compound  case  method  remark  local s spin magnetization inside the PAW sphere [electrons]  p component of the local spin magnetization in the PAW sphere [electrons]  d contribution to the atomic spin moment inside the PAW sphere [electrons]
low-density amorphous InGaZnO4 (4.75 g/cm³)  In atom (neighbours O at 2.06, 2.12 and 2.12 Å; nearest metal Zn at 3.10 Å; 1.82 Å from the defect) with the most spin in its sphere at an O vacancy (charge +1; the missing O was bonded to 1 In, 1 Ga and 1 Zn; nearest metals In at 1.8 Å, Zn at 2.0 Å, Ga at 2.8 Å, In at 3.6 Å and Zn at 4.0 Å)  DFT (r2SCAN)  a learned potential made the glass; this form is never the stable one in HSE06  0.130  0.105  0.002